Calculations on a sheet of In2Sb4Se4Te5 with DFT-PBEsol yield a conduction band minimum below the vacuum level of 4.80 eV.
With HISS, we obtain for GaAlPSb (010) (Cm, #8) (6.1 Å film) a conduction band minimum below the vacuum level of 4.34 eV.
With HISS, we obtain for the (11-20) surface of InGa3BP5 (R3m) (7.6 Å film) a conduction band minimum below the vacuum level of 3.98 eV.
Calculations on the (110) surface of Ca3SnSe4 (P4/mmm) (11.8 Å film) with DFT (LDA) yield a conduction band minimum below the vacuum level of 2.79 eV.